Calculated properties

nickel trialuminide (Pmmm) by BEEF-vdW => lowest zone-center optical phonon frequency (negative if imaginary) 143.2 cm-1